formula & symmetry & case & functional & remark & energy relative to the P-3m1 order with 33% unlike pairs [meV/atom] \\
\hline
Al$_3$SbAs$_2$ & P$\bar{3}$m1 & ordered P$\bar{3}$m1 structure with 17% unlike-atom pairs & LDA & doubtful: it includes the strain energy of another functional's geometry & 6.743 \\
Y$_3$As$_2$Bi & P$\bar{3}$m1 & ordered P3m1 structure with 17% unlike-atom pairs & MS-PBEl & doubtful: it includes the strain energy of another functional's geometry & -1.645 \\